With LDA (VWN), we obtain for Fe3Ni2 [Fmmm] (+1% biaxial strain in the (001) plane) a mean density of states in a window of roughly ±0.2 eV centred on EF of 1.150 states/eV per atom, a degree of spin polarisation around EF of -6.85 % and a maximum local spin moment of 2.340 Bohr magnetons. As measured, unstrained Fe0.6Ni0.4 (alloy, Fm-3m) has an ordered moment of 2.44 μB (polycrystal, for Fe, 298 K, disordered, neutron scattering). With DFT (r2SCAN), we obtain for AlPAs2 [P-3m1] a mean density of states in a window of roughly ±0.2 eV centred on EF of 0.219 states/eV per atom. Calculations on orthorhombic cobalt iron boride CoFeB [Ima2] with DFT (PBEsol) yield a mean density of states in a window of roughly ±0.2 eV centred on EF of 0.737 states/eV per atom, a degree of spin polarisation around EF of -24.87 % and a maximum local spin moment of 1.943 Bohr magnetons. Calculations on trigonal copper indium oxide [P3m1] (+3% strain along [0001], no Poisson relaxation) with PBE+D3(BJ) yield a mean density of states in a window of roughly ±0.2 eV centred on EF of 0.458 states/eV per atom, a ⟨vF⟩ of 1.794 10⁵ m/s, an E_strain of 3.972 meV per atom and a σ (uniaxial, tension positive) of 2.852 GPa.